Simulation summary

r2SCAN+rVV10 run on short-circuited TiN(111)/Al0.67Sc0.33N(0001)/TiN(111) capacitor with a wurtzite film and Ti-terminated electrodes, 8 cation planes thick, ordered alloy with zigzag chains of the rarer cation, rock-salt TiN strained to fit the film, abrupt single-domain model, with 1/3 N removed for each outermost cation at its top interface, polarized toward the top interface, at the interface that the polarization points away from (remark: not checked against measurements; the electrode is strained by up to 5.6%) finished: N_contacts/A for Sc(film)–Ti(electrode) = 14.5 per nm², d_min(Sc_film–Ti_electrode) = 2.68 Å, average Sc(film)–Ti(electrode) bond length = 3.17 Å
r2SCAN+rVV10 run on shorted capacitor of wurtzite Al0.67Sc0.33N (0001) on Ti-ended TiN(111) and under Al(111), 8 cation planes thick, ordered alloy with zigzag chains of the rarer cation, rock-salt TiN and fcc Al strained to fit the film, abrupt single-domain model, polarized away from the top interface, at the interface that the polarization points toward (remark: not checked against measurements; the bottom electrode is strained by up to 5.6%; an electrode reconstructed) finished: N_contacts/A for Sc(film)–Ti(electrode) = 25.3 per nm², d_min(Sc_film–Ti_electrode) = 2.78 Å, average Sc(film)–Ti(electrode) bond length = 3.69 Å, N_contacts/A for Al(film)–Ti(electrode) = 21.7 per nm², d_min(Al_film–Ti_electrode) = 3.01 Å, average Al(film)–Ti(electrode) bond length = 3.03 Å
r2SCAN+rVV10 run on a shorted capacitor of wurtzite Al0.67Sc0.33N (0001) between C-ended TiC(111) electrodes, 8 cation planes thick, ordered alloy with zigzag chains of the rarer cation, rock-salt TiC strained to fit the film, single domain, at the interface that the polarization points away from (remark: not checked against measurements; the electrode is strained by up to 7.1%; an electrode reconstructed; an interface reacted) finished: N_contacts/A for Sc(film)–Ti(electrode) = 10.9 per nm², d_min(Sc_film–Ti_electrode) = 2.99 Å, average Sc(film)–Ti(electrode) bond length = 3.33 Å
r2SCAN+rVV10 run on Ti(0001)/w-Ga0.67Sc0.33N(0001)/Ti(0001) junction in short circuit, 8 cation planes thick, ordered alloy with zigzag chains of the rarer cation, hcp Ti strained to fit the film, single domain, at the interface that the polarization points away from (remark: not checked against measurements; an electrode reconstructed; an interface reacted) finished: N_contacts/A for Sc(film)–Ti(electrode) = 21.1 per nm², d_min(Sc_film–Ti_electrode) = 2.94 Å, average Sc(film)–Ti(electrode) bond length = 3.37 Å